Q: What does DFT-PBE give for triclinic Cd₆Hg₂MgZnSe₁₀ (#1)?
A: The harmonic mean of the directional hole effective masses is 0.137 m0.

Task: estimate the PBEsol+D3(BJ) result for rhombohedral Sn₄S₆TeSe (#160) (remark: doubtful: the gap is so narrow that the bands may be inverted).
Answer: harmonic mean of the directional hole effective masses 0.827 m0

Task: estimate the mBJ result for PbAl2SnO6 (R3).
Answer: harmonic mean of the directional hole effective masses 1.984 m0

Q: What does DFT (LDA) give for triclinic Zn₄SiGe₃N₈ (#1)?
A: The harmonic mean of the directional hole effective masses is 1.167 m0.